Simulation summary

We ran PET-MAD-S 1.6+D3(BJ) (machine-learned potential) on BaSnO3 (Imma) (-0.8% uniaxial strain along [001]) (remark: doubtful) and found that its strain energy is 0.755 meV/atom and its longitudinal stress in uniaxial tension (+) or compression (−) is -2.137 GPa.
We ran PET-OMAD-S+D3(BJ) (machine-learned potential) on W4SSe7 (Pm) (+1% biaxial strain in the (001) plane, other dimensions held) and found that its strain energy is 3.117 meV/atom and its mean in-plane stress (negative in compression) is 2.639 GPa.
We ran PET-MAD-S 1.6 (machine-learned potential) on Al3 As5 In3 P1 (No. 8) (-1.5% [001] uniaxial strain) and found that its strain energy is 1.553 meV/atom and its longitudinal stress in uniaxial tension (+) or compression (−) is -1.345 GPa.
When HgZn3S2Se2 (Cm) (+0.75% uniaxial strain along [100]) is calculated with GGA-PBEsol, the strain energy is 0.224 meV/atom and the longitudinal stress in uniaxial tension (+) or compression (−) is 0.628 GPa.
We ran GGA-PBEsol on Al7 As2 P3 Sb2 (No. 160) (biaxially strained by -4.5% in the (0001) plane, cell otherwise fixed) and found that its strain energy is 53.80 meV/atom and its mean in-plane stress (negative in compression) is -8.616 GPa.
We ran PBE+D3(BJ) on Al2 O6 Sn1 Zn1 (No. 164) ((0001) in-plane biaxial strain of -1%) and found that its strain energy is 2.331 meV/atom and its mean in-plane stress (negative in compression) is -3.256 GPa.
We ran PBE+D3 on ordered In₀.₅Ga₀.₅N (No. 156) (-3% [11-20] uniaxial strain) and found that its strain energy is 7.307 meV/atom and its longitudinal stress in uniaxial tension (+) or compression (−) is -5.573 GPa.
We ran DFT-LDA on MgZnO2 (P-4m2) (+1% biaxial strain in the (001) plane) and found that its strain energy is 0.611 meV/atom and its mean in-plane stress (negative in compression) is 0.803 GPa.
We ran r²SCAN on a 2D form of B1 N1 (uniaxial strain of -2.4% parallel to the shortest primitive vector) and found that its strain energy is 14.72 meV/atom and its σ_2D (uniaxial, tensile positive) is -7.371 N/m.
We ran SevenNet-0 (machine-learned potential) on ordered Hf₀.₅Ti₀.₅O₂ (No. 113) (biaxially strained by +2.4% in the (001) plane, cell otherwise fixed) and found that its strain energy is 15.82 meV/atom and its mean in-plane stress (negative in compression) is 8.408 GPa.
We ran PBE+D3(BJ) on 4H-SiC (P63mc) (+0.5% biaxial strain in the (10-10) plane) and found that its strain energy is 0.897 meV/atom and its mean in-plane stress (negative in compression) is 2.717 GPa.
We ran GFN1-xTB (tight binding) on a 2D form of ordered ZrS₁.₅Se₀.₅ (biaxially strained in plane by +0.8%) and found that its strain energy is 1.440 meV/atom and its mean in-plane stress (σ_xx + σ_yy)/2 (negative in compression) is 0.739 N/m.